When the yttrium zirconium oxide Y2ZrO5 [P2_1/m] is calculated with PBEsol, fully quasi-harmonic, the mean linear thermal expansion coefficient at 300 K (full QHA, PBEsol) is 9.2 ×10⁻⁶ K⁻¹.
We ran r2SCAN on BaZn4SiAs2 [P4/mmm] and found that its D_calc is 5.80 g cm⁻³, its energy of cohesion is 2.75 eV per atom and its total density of states (TDOS) at E_F is 0.12 per eV per atom.
We ran PBE+D3 on Ag2CO3 [P1] and found that its formation energy from the elements is -0.70 eV per atom. Experiment gives Ag2CO3 (monoclinic, P21/m) a formation enthalpy of -506 kJ/mol (298 K).
We ran r²SCAN+rVV10 on thortveitite-type Mg2As2O7 [C2/m] and found that its formation energy from the elements is -2.09 eV per atom.
We ran PBEsol on the chromium tantalum niobium oxide Cr2TaNbO8 [Imm2] and found that its magnetic moment is 0.00 μB/atom.
When Ra2TiPoO6 [R3m] is calculated with r²SCAN+rVV10, the magnetic moment is 0.00 μB/atom.
When the potassium nickel fluoride K2NiF5 [P4/mmm] (transition: Néel) is calculated with r²SCAN linear response, the θ_CW (linear response) is -364 K.
When the potassium lithium aluminum fluoride KLi2AlF6 [P6_3/m] is calculated with r2SCAN, the magnetic moment is 0.00 μB/atom.
When Na2LiNiSbO5 [P-1] is calculated with r²SCAN+U, the formation energy from the elements is -1.83 eV per atom.
When the cesium palladium fluoride Cs2PdF4 [C2/m] is calculated with r2SCAN, the formation energy from the elements is -2.37 eV per atom.
When the sodium silver oxide NaAgO [P4_2/ncm] is calculated with HSE06, the calculated band gap is 2.03 eV.
We ran r2SCAN on Ta5Si3C [P6_3/mcm] and found that its formation energy from the elements is -0.64 eV per atom.